Simulation summary

formula & case & method & remark & r$_{min}$(Ta–C) measured from the solute [Å] & r$_{min}$(Ta–Si) measured from the solute [Å] & r$_{min}$(Ta–Mo) measured from the solute [Å] & net atomic charge of the Ta solute (Bader) [e] & Hirshfeld spin moment of the Ta solute [μ_B] & Voronoi volume V$_V$ of solute Ta [Å3] \\
\hline
tantalum segregated at the Mo(110)∥Si-terminated 3C-SiC(111) coincidence interface & most favorable segregation site, 1 solute per 0.84 nm², supercell with 6:5 surface cells, rotation angle 19.5°, in-plane strains in SiC of 2.3% and 0.2% & r2SCAN meta-GGA & an idealized interface, with no sites tried inside the SiC & 2.53 & 2.61 & 2.66 & 0.81 & 0.00 & 17.1 \\